Calculated properties

r²SCAN run on orthorhombic Nb3SnH2 (Ama2) finished: g(EF) = 0.32 per eV per atom
r2SCAN+rVV10 run on tetragonal La5BiS4 (I4/mmm) finished: g(EF) = 0.48 per eV per atom